DFT results

When a P monomer on W(100) is calculated with r²SCAN+rVV10 (remark: the slab's magnetism may be an artefact), the d(ad–W), shortest, most stable site is 2.48 Å, the elevation above the unadsorbed surface's outermost atom at the energetically lowest site is 1.08 Å, the q_Bader at the most stable adsorption site is -1.10 e and the adatom local spin magnetic moment, magnitude, by Hirshfeld analysis at the energetically most favourable site is 0.00 μ_B.